| compound | space group | system | functional | result |
|---|---|---|---|---|
| CH5B9Br5Cs(001) slab | P4/nmm, No. 129 | H termination above C, 4 H, 4 B and 4 B, from the bulk band edges | r2SCAN+rVV10 | ionization potential 6.18 eV |
| SnZrTe(101) slab | P4/nmm, No. 129 | Te termination above Sn | r2SCAN meta-GGA | surface energy 0.84 J/m² |
| Sc0.5Bi0.5VO4 | I41/amd, No. 141 | chemically disordered alloy | r2SCAN meta-GGA | mean nearest neighbour distances (Sc–O) 2.29 Å; mean nearest neighbour distances (Bi–O) 2.42 Å |
| ordered Mg0.25Hg0.75Te(110) slab | P-43m, No. 215 | MgHgTe2 termination above Hg2Te2, from the bulk band edges | r2SCAN+rVV10 | electron affinity 4.88 eV |